First-principles data

## V_O in low-density a-InGaZnO4 (5.53 g/cm³), 168-atom supercell, sample 2
HISS results
remark: a learned potential made the glass; not checked against measurements
macroscopic migration barrier, highest saddle on the easiest long-range path minus deepest-site energy, q = +2: 1.75 eV